First-principles data

Experimentally, Zn (P63/mmc) has a mean surface energy of 0.83 J/m² (solid-vapor, at the melting point). We ran CHGNet 0.3.0 (machine-learned potential) on the (10-11) hcp Zn surface (film 8.3 angstroms in thickness) and found that its surface energy is 0.4 J/m².